formula; symmetry; case; functional; remark; result
monoclinic AgAu3Cu2Sn2; Pm; neutral gold-on-copper antisite (Au_{Cu}) (next to 2 Ag, 3 Au, 2 Cu and 3 Sn), 32-atom supercell; r2SCAN+D3(BJ); -; DOS near EF (about ±0.4 eV) 0.315 states/eV per atom
tetragonal Sr2Pt4PdGa3; P-4m2; neutral missing platinum atom (v_{Pt}) (site 1 of 3), 30-atom supercell; HSE; -; DOS near EF (about ±0.4 eV) 0.369 states/eV per atom
tetragonal Ir3Rh5; P4/mmm; -; HISS; -; calculated bandgap energy 0.0 eV
(100)-oriented tetragonal Zr4NbN4 surface; I4/m; t_film = 14.1 Å; r2SCAN+D3(BJ)+SOC; doubtful: it includes the strain energy of another functional's geometry; γ_surf 2.6 J m⁻²
trigonal ordered Cd0.75Zn0.25S0.125Se0.875; P3m1; neutral interstitial sulfur (S_{i}), 48-atom supercell; DD-r2SCANH; -; "calculated widest band gap in the vicinity of the Fermi level 1.828 eV; calculated HOMO-LUMO gap 1.828 eV"
InGeGaTe3; P3m1; Zn substituting for Ga, 1 in 4; r²SCAN; doubtful; ΔE_sub 0.0 eV
orthorhombic VS2 (vanadium(IV) sulfide); Cmce; two-dimensional crystal, 4 monolayers; rev-vdW-DF2; -; "average nearest-neighbor distance ⟨dNN⟩ 2.348 Å; out-of-plane distance between the outermost atoms 20.72 Å; average layer-to-layer distance 5.913 Å"
(110)-oriented tetragonal V2Mo surface; I4/mmm; t_film = 8.5 Å; r²SCAN; -; DOS near EF (about ±0.2 eV) 1.039 states/eV per atom
hexagonal Mn3Cu4Ge2; P-62m; substitutional silicon impurity at the germanium site (Si_{Ge}), substitution level 1/6; r²SCAN; -; "DOS near EF (about ±0.4 eV) 0.331 states/eV per atom; spin polarisation in the vicinity of the Fermi level -16.59 %; total magnetization of the cell 31.86 μ_B; maximum atom-resolved spin moment 3.712 μ_B"
SrCaMnO4; I4mm; neutral Ca-on-Mn antisite, 28-atom cell; r2SCAN+rVV10; -; "calculated widest band gap in the vicinity of the Fermi level 0.850 eV; calculated HOMO-LUMO gap 0.078 eV"
D0c Pt3Al; -; substitutional arsenic impurity at the aluminum site (As_{Al}), substitution level 1/8; r2SCAN-L; -; DOS near EF (about ±0.4 eV) 0.507 states/eV per atom
(110)-oriented monoclinic Sc3Ag2Ga4 surface; C2/m; t_film = 11.8 Å; r²SCAN; -; "average nearest-neighbor distance ⟨dNN⟩ 2.644 Å; geometric slab thickness excluding atomic radii 10.56 Å; minimum distance between any two atoms 2.505 Å"